DFT results

NaGaO2 (Pnma) was studied in a fit to the RPA's screening (on r²SCAN's bands), where its inverse screening length μ equals 1.40 Å⁻¹.
Within a fit to the RPA's screening (on r²SCAN's bands), B10O9N4 (#174) is found to have an inverse screening length μ of 1.31 Å⁻¹.
Within a fit to the RPA's screening (on r²SCAN's bands), MgWN2 (#160) is found to have an inverse screening length μ of 1.49 Å⁻¹.
Within a fit to the RPA's screening (on r²SCAN's bands), NaInSnTeSe6 (#5) is found to have an inverse screening length μ of 1.16 Å⁻¹.
Within a fit to the RPA's screening (on r²SCAN's bands), Ba2HgTeO6 (C2/m) is found to have an inverse screening length μ of 1.38 Å⁻¹.
MgZn3TeS3 (P3m1) was studied in a fit to the RPA's screening (on r²SCAN's bands), where its inverse screening length μ equals 1.22 Å⁻¹.
Within a fit to the RPA's screening (on r²SCAN's bands), CdIn2SnP4 (#82) is found to have an inverse screening length μ of 1.19 Å⁻¹.
Within a fit to the RPA's screening (on r²SCAN's bands), Sn3O4F4 (#13) is found to have an inverse screening length μ of 1.40 Å⁻¹.
Within a fit to the RPA's screening (on r²SCAN's bands), Ba3HfO5 (P4/mmm) is found to have an inverse screening length μ of 1.36 Å⁻¹.
Within a fit to the RPA's screening (on r²SCAN's bands), Bi2Si2O7 (#41) is found to have an inverse screening length μ of 1.31 Å⁻¹.
Within a fit to the RPA's screening (on r²SCAN's bands), MgHgSi2P4 (#82) is found to have an inverse screening length μ of 1.23 Å⁻¹.
Within a fit to the RPA's screening (on r²SCAN's bands), LiSr2Zn2As3 (P63/mmc) is found to have an inverse screening length μ of 1.20 Å⁻¹.
Ag2CuPO4 (#1) was studied in a fit to the RPA's screening (on r²SCAN's bands), where its inverse screening length μ equals 1.41 Å⁻¹.
Within a fit to the RPA's screening (on r²SCAN's bands), MgSO4 (#167) is found to have an inverse screening length μ of 1.42 Å⁻¹.
Within a fit to the RPA's screening (on r²SCAN's bands), Al12C5S8 (#82) is found to have an inverse screening length μ of 1.28 Å⁻¹.
Al2Si2O7 (#15) was studied in a fit to the RPA's screening (on r²SCAN's bands), where its inverse screening length μ equals 1.44 Å⁻¹.
Within a fit to the RPA's screening (on r²SCAN's bands), double perovskite La2MgSnO6 is found to have an inverse screening length μ of 1.44 Å⁻¹.
ordered chalcopyrite ZnSnP2 was studied in a fit to the RPA's screening (on r²SCAN's bands), where its inverse screening length μ equals 1.22 Å⁻¹.
GeSiB6 (Imma) was studied in a fit to the RPA's screening (on r²SCAN's bands), where its inverse screening length μ equals 1.37 Å⁻¹.
Within a fit to the RPA's screening (on r²SCAN's bands), BiIn2O3F3 (#14) is found to have an inverse screening length μ of 1.38 Å⁻¹.
Within a fit to the RPA's screening (on r²SCAN's bands), In3AlP4 (#215) is found to have an inverse screening length μ of 1.19 Å⁻¹.
Within a fit to the RPA's screening (on r²SCAN's bands), rock-salt RbF (Fm-3m) is found to have an inverse screening length μ of 1.39 Å⁻¹.
Within a fit to the RPA's screening (on r²SCAN's bands), WSeS (P-3m1) is found to have an inverse screening length μ of 1.36 Å⁻¹.
Within a fit to the RPA's screening (on r²SCAN's bands), RbAgHfSeS2 (#11) is found to have an inverse screening length μ of 1.25 Å⁻¹.